At the HSE level, a neutral missing Ta atom (v_Ta) in TaRh [P4/nmm, no. 129] (32-atom supercell) shows a D(E) averaged from about 0.4 eV below to about 0.4 eV above E_F of 0.621 states/eV per atom.
At the r²SCAN+SOC level, the neutral Ge self-interstitial (Ge_i) in Ba2Ag4SnGe3 [P-4m2, no. 115] (30-atom supercell) shows a D(E) averaged from about 0.4 eV below to about 0.4 eV above E_F of 0.386 states/eV per atom.
At the vdW-DF3-opt1 level, InB2NSb2 [Cm] (remark: doubtful: the average over energy may be far from the value at the Fermi level itself, and can even change the other way) shows a D(E) averaged from about 0.4 eV below to about 0.4 eV above E_F of 0.101 states/eV per atom.
At the GGA-PBEsol level, a Zn substitutional on Nb (Zn_Nb) in A15 Nb3Pt (1 out of 24) shows a D(E) averaged from about 0.4 eV below to about 0.4 eV above E_F of 0.962 states/eV per atom.
At the r²SCAN level, rhombohedral Sb [R-3m, no. 166] (remark: doubtful) shows a D(E) averaged from about 0.4 eV below to about 0.4 eV above E_F of 0.130 states/eV per atom.
According to MS-B86bl, a neutral missing Ba atom (v_Ba) in BaAg2GaGe [P4/nmm, no. 129] (30-atom supercell) has a D(E) averaged from about 0.4 eV below to about 0.4 eV above E_F of 0.536 states/eV per atom.
At the GGA-PBEsol level, RuCo2Ni3Al6 [P2/m, no. 10] shows a D(E) averaged from about 0.4 eV below to about 0.4 eV above E_F of 0.432 states/eV per atom, a spin polarization near E_F of 3.97 %, a Voigt–Reuss–Hill shear modulus of 91.11 GPa, a modulus of elasticity (Hill average) of 234.9 GPa, a largest local magnetic moment (spin contribution) of 0.270 μB and a Poisson's ratio (Voigt–Reuss–Hill average) of 0.289.
At the OFR2 level, a neutral Te interstitial in Hf3Sn2Se5Te5 [P1] (30-atom cell) shows a D(E) averaged from about 0.4 eV below to about 0.4 eV above E_F of 0.287 states/eV per atom.
According to r²SCAN, a Ta substitutional on W (Ta_W) in Nb3WC4 [R-3m, no. 166] (1 out of 4) has a D(E) averaged from about 0.4 eV below to about 0.4 eV above E_F of 0.356 states/eV per atom.
According to GGA-PBEsol, a Bi substitutional on Sn (Bi_Sn) in La3Y2Sn3 [P6_3/mcm, no. 193] (1 out of 12) has a D(E) averaged from about 0.4 eV below to about 0.4 eV above E_F of 1.025 states/eV per atom.
At the DFT-LDA level, a Ti substitutional on Ga (Ti_Ga) in L12 Fe3Ga (with 25% titanium) shows a D(E) averaged from about 0.4 eV below to about 0.4 eV above E_F of 1.039 states/eV per atom, a spin polarization near E_F of -22.76 %, a net spin magnetisation per cell of 23.26 μB and a largest local magnetic moment (spin contribution) of 1.986 μB.
According to r²SCAN, Ru substituting for Co (next to 4 Co and 8 Pt) in Co2Pt2PdNi [P4mm] (12.5% Ru) has a D(E) averaged from about 0.4 eV below to about 0.4 eV above E_F of 0.942 states/eV per atom, a spin polarization near E_F of -59.06 %, a net spin magnetisation per cell of 22.99 μB and a largest local magnetic moment (spin contribution) of 2.237 μB.
At the r²SCAN+SOC level, a neutral Xe interstitial in La5Pb3Se [P63/mcm] (36-atom cell) shows a D(E) averaged from about 0.4 eV below to about 0.4 eV above E_F of 0.691 states/eV per atom.
According to DFT-LDA, an As substitutional on Si (As_Si) (next to 6 Mo, 3 Si and 1 Ti) in Ti2Mo4Si5 [C2/c, no. 15] (1 out of 20) has a D(E) averaged from about 0.4 eV below to about 0.4 eV above E_F of 0.651 states/eV per atom.
At the TASK level, a Zn substitutional on Ni (Zn_Ni) in TiNiGe [P-62m, no. 189] (with 16.7% zinc) (remark: doubtful: the average over energy may be far from the value at the Fermi level itself, and can even change the other way) shows a D(E) averaged from about 0.4 eV below to about 0.4 eV above E_F of 0.582 states/eV per atom.
At the optB88-vdW level, a Re substitutional on Ti (Re_Ti) (next to 9 Pd and 5 Ti) in Ti3Pd5 [P4/mmm, no. 123] (1 out of 12) shows a D(E) averaged from about 0.4 eV below to about 0.4 eV above E_F of 0.791 states/eV per atom, a spin polarization near E_F of -0.90 %, a net spin magnetisation per cell of 1.307 μB and a largest local magnetic moment (spin contribution) of 0.693 μB.